Relaxed structures from a DFT study of the gas-phase insertion BBr3 + GeH2 → BBr2GeH2Br

They can include metastable forms and fragments. Learned potentials proposed many of the starting structures.

A free molecule (1 B, 3 Br, 1 Ge and 2 H atoms, singlet), relaxed in ωB97X-D3(BJ):
7
pbc="F F F"
Br 2.544 -0.695 0.221
Ge 0.246 -0.784 0.327
H -0.129 -1 1.798
H -0.196 -1.988 -0.513
B -0.547 0.968 -0.398
Br 0.52 2.375 -1.05
Br -2.438 1.124 -0.385

The reactants' complex (1 B, 3 Br, 1 Ge and 2 H atoms, singlet), relaxed in ωB97X-D3(BJ):
7
pbc="F F F"
Br -1.893 0.955 1.414
B -0.36 0.014 0.666
Br 0.274 -1.577 1.583
Br 1.21 1.352 0.319
Ge 0.272 0.425 -1.807
H 1.221 -0.832 -1.657
H -0.723 -0.337 -0.518
